GaAlP2 in P3m1 | PBE | lowest optical-branch frequency at the BZ center (negative for an imaginary mode): 69.35 1/cm | average high-frequency dielectric constant: 9.255 | orientationally averaged refractive index in the long-wavelength limit: 3.042
ZrPtS2Se2 in P3m1 | rev-vdW-DF2 | lowest optical-branch frequency at the BZ center (negative for an imaginary mode): 32.01 1/cm